DFT results

CuFe2S3 (Pnma), Cl substituting for S (next to 2 Cu and 2 Fe), 1 in 12; PBEsol+SOC (remark: doubtful: the run may have ended in a false, metastable or unconverged electronic or spin state); density of states within about 0.4 eV of the Fermi level 0.716 states/eV per atom
Li1 O3 Re1 (R3c), neutral lithium on the rhenium site (Li_Re), periodic cell with 40 atoms; OFR2; density of states within about 0.4 eV of the Fermi level 0.356 states/eV per atom
Hf6 P1 Si2 (P31m); DFT (r2SCAN); density of states within about 0.4 eV of the Fermi level 0.325 states/eV per atom
Mo1 Se3 Ta1 Te1 (Pmm2), neutral molybdenum vacancy defect (Vac_Mo) (next to 4 Se and 2 Te), periodic cell with 24 atoms; optB88-vdW (remark: doubtful: the cells may differ in a second way, such as a distortion that only some of them made, so their differences needn't come from the stated change); density of states within about 0.4 eV of the Fermi level 0.468 states/eV per atom
Ag1 Au1 Ga4 Pt2 (Pm); hybrid DFT (HSE06); density of states within about 0.4 eV of the Fermi level 0.215 states/eV per atom
Au2 Pd6 Pt1 (C2/m), neutral palladium vacancy defect (Vac_Pd) (next to 1 Au, 8 Pd and 3 Pt), periodic cell with 36 atoms; hybrid DFT (HSE06); density of states within about 0.4 eV of the Fermi level 0.919 states/eV per atom
A15 Mo3Si (Pm-3n), Au substituting for Mo, 1 in 24; r2SCAN+SOC; density of states within about 0.4 eV of the Fermi level 0.507 states/eV per atom
Co1 Ga1 Ge1 (Pnma), arsenic atom occupying a germanium lattice site (As_Ge), x_As = 12.5%; DFT (r2SCAN); density of states within about 0.4 eV of the Fermi level 0.557 states/eV per atom
Heusler MnCo2Si, magnesium atom occupying a silicon lattice site (Mg_Si), substitution level 1/8; MS-PBEl; density of states within about 0.4 eV of the Fermi level 0.329 states/eV per atom; spin polarisation near the Fermi level 95.47 %; net spin moment of the cell 38 μB; largest spin moment on one atom 3.035 μB
C54 titanium disilicide (Fddd), nickel atom occupying a titanium lattice site (Ni_Ti), substitution level 1/12; DFT (LDA); density of states within about 0.4 eV of the Fermi level 0.383 states/eV per atom
Ca2 Mg1 Zn3 (P63/mmc), cadmium atom occupying a magnesium lattice site (Cd_Mg), substitution level 1/6; DFT-PBEsol; density of states within about 0.4 eV of the Fermi level 0.536 states/eV per atom
Ag1 Ca1 Sr1 (I4mm), neutral strontium vacancy defect (Vac_Sr), periodic cell with 27 atoms; rMS-RPBEl; density of states within about 0.4 eV of the Fermi level 0.847 states/eV per atom
B1 Mg1 Ni3 (Pm-3m); DFT-PBEsol (remark: doubtful: the average over energy may be far from the value at the Fermi level itself, and can even change the other way); density of states within about 0.4 eV of the Fermi level 0.549 states/eV per atom
RuO2 (ruthenium dioxide) (Pa-3), selenium atom occupying a ruthenium lattice site (Se_Ru), x_Se = 12.5%; DFT-PBEsol; density of states within about 0.4 eV of the Fermi level 0.539 states/eV per atom
Ir3 Nb1 (R-3m); DFT (LDA); density of states within about 0.4 eV of the Fermi level 0.435 states/eV per atom
Sc5Pt4Ga (P4/mmm), Hg substituting for Ga, 1 in 4; DFT (r2SCAN); density of states within about 0.4 eV of the Fermi level 0.562 states/eV per atom
Ba2TiRuO6 (P4/mmm), N substituting for O (next to 2 Ru), 1 in 18; hybrid DFT (HSE06); density of states within about 0.4 eV of the Fermi level 0.140 states/eV per atom
TiNb5Mo6 (Immm); TASK; density of states within about 0.4 eV of the Fermi level 0.798 states/eV per atom
SnPt3Se8 (P-3m1), neutral Se vacancy (site 1 of 4), 36-atom cell; rVV10; density of states within about 0.4 eV of the Fermi level 0.294 states/eV per atom
In3 La2 Mg1 Zn4 (C222); hybrid DFT (HSE06); density of states within about 0.4 eV of the Fermi level 0.317 states/eV per atom
Al12 Mo1 (Im-3); DFT-PBEsol (remark: doubtful); density of states within about 0.4 eV of the Fermi level 0.319 states/eV per atom
In3 Ir1 (Cmcm), tin atom occupying an indium lattice site (Sn_In) (3-fold site), substitution level 1/18; DFT (LDA); density of states within about 0.4 eV of the Fermi level 0.399 states/eV per atom
Au3 Cd1 Cu11 La6 Sn9 (C222); DFT (r2SCAN); density of states within about 0.4 eV of the Fermi level 0.410 states/eV per atom
C15 TiCo2, cadmium atom occupying a cobalt lattice site (Cd_Co), substitution level 1/16; hybrid DFT (HSE06); density of states within about 0.4 eV of the Fermi level 0.452 states/eV per atom; spin polarisation near the Fermi level -1.60 %
Cr1 Mg6 Mn1 O8 (P4/mmm); DFT (LDA); density of states within about 0.4 eV of the Fermi level 0.403 states/eV per atom; spin polarisation near the Fermi level 4.50 %; largest spin moment on one atom 4.677 μB
Zr3Ti3NiSb2 (P31m), neutral Sb-on-Ti antisite, 27-atom cell; hybrid DFT (HSE06); density of states within about 0.4 eV of the Fermi level 0.574 states/eV per atom
SiS (Cmc21); PBEsol+D3(BJ); density of states within about 0.4 eV of the Fermi level 0.052 states/eV per atom
Cu2 O3 Sr1 (Cmmm), carbon atom occupying an oxygen lattice site (C_O) (6-fold site), x_C = 16.7%; AM05; density of states within about 0.4 eV of the Fermi level 0.490 states/eV per atom
Fe3 Mn1 Ni2 (P4mm), platinum atom occupying a nickel lattice site (Pt_Ni) (next to 6 Fe, 4 Mn and 4 Ni), x_Pt = 12.5%; AM05; density of states within about 0.4 eV of the Fermi level 1.185 states/eV per atom; spin polarisation near the Fermi level -37.77 %; net spin moment of the cell 50.15 μB; largest spin moment on one atom 3.071 μB
Al1 V3 (P4/mmm); DFT (LDA); density of states within about 0.4 eV of the Fermi level 0.835 states/eV per atom
Au2 Ca1 Ga4 Y1 (Amm2); vdW-DF-C09; density of states within about 0.4 eV of the Fermi level 0.290 states/eV per atom
Mg2ScPd (Cmcm); r2SCAN+rVV10+SOC; density of states within about 0.4 eV of the Fermi level 0.596 states/eV per atom